Calculations on the bond-breaking step CH$_{3}$CH(CH$_{3}$)OH* → CH$_{3}$C(CH$_{3}$)OH* + H* on oxygen-precovered molybdenum (110), 10.7 O nm⁻² (supercell area of 1.12 nm²) with harmonic transition-state theory on optB88-vdW//rev-vdW-DF2 (remark: the same calculation in rev-vdW-DF2 missed its lab check on clean surfaces' barriers; the layer has a lower arrangement that the search missed; may be too fast, as any rise to the separated fragments isn't counted) yield a log10 of the forward rate constant in s⁻¹ (200 °C) of -2.0, a log10 of the forward rate constant in s⁻¹ (300 °C) of 0.5 and a log10 of the forward rate constant in s⁻¹ (400 °C) of 2.2. With harmonic transition-state theory on r²SCAN+rVV10//rev-vdW-DF2, we obtain for C$_{2}$H$_{5}$(a) → C$_{2}$H$_{4}$(a) + H(a) on the Rh(100) facet (remark: the same calculation in rev-vdW-DF2 missed its lab check on barriers) a log10 of the forward rate constant in s⁻¹ (200 °C) of 11.3, a log10 of the forward rate constant in s⁻¹ (300 °C) of 11.6, a log10 of the forward rate constant in s⁻¹ (400 °C) of 11.8 and a log10 of the backward rate constant in s⁻¹ (300 °C, per site at unit coverages) of 6.6.